Simulation summary

Q: What does DFT-r2SCAN give for Ni3GeS4 (C2)?
A: The effective mass of holes in a direction inclined at 27° to [101] is 0.86 m₀, the effective hole mass parallel to b is 1.1 m₀ and the effective mass of holes in a direction inclined at 17° to [10$\bar{1}$] is 2.2 m₀.

Q: What does r²SCAN+U give for Sr3Ti5O12 (C2/c)?
A: The effective hole mass along the ab-plane normal is 28 m₀, the effective hole mass parallel to b is 35 m₀ and the hole effective mass along [100] is 38 m₀.